Computed values

the Σ19 (532)[-111] symmetric tilt grain boundary in diamond-cubic Ge was studied in r2SCAN meta-GGA (remark: a lower structure may exist; may depend on the cell's size), where its nearest-neighbour Ge–Ge distance equals 2.38 angstrom.